First-principles data

Mn3Co4Pt (P-4m2), +3% shear strain between [100] and [001] by PBEsol+DMFT → computed bandgap 0.0 eV
trigonal NbV5C3 (P31m, No. 157) by r²SCAN → V/N 11 Å^3/atom
GdCoAl5 (P4/mmm) by GGA-PBEsol → V/N 17 Å^3/atom
trigonal Hf3SSeTe4 (P3m1, No. 156), +1.6% (0001) biaxial strain by HSE06+D3(BJ) → density of states N(E) averaged over approximately E_F ± 0.2 eV 0.060 states/eV per atom
ZrHfMoN3 (I4mm) by MACE-MPA-0 (machine-learned potential) (remark: without LO-TO splitting) → maximum zone-center phonon frequency (no LO-TO splitting) 484 cm-1
tetragonal Rb2CaMgSb2 (P-4m2, No. 115) by GGA-PBEsol → lowest ω_opt(Γ) (< 0 if imaginary) 58.02 cm-1
monoclinic MnFe3B4 (C2/c, No. 15) by HISS → net magnetization 1.3 μB per atom
orthorhombic C4H12Ge (Pnma, No. 62), constrained to the C4H12Si lattice by HISS → computed minimum direct band gap 7.587 eV, m_h* (harmonic average over directions) 2.202 mₑ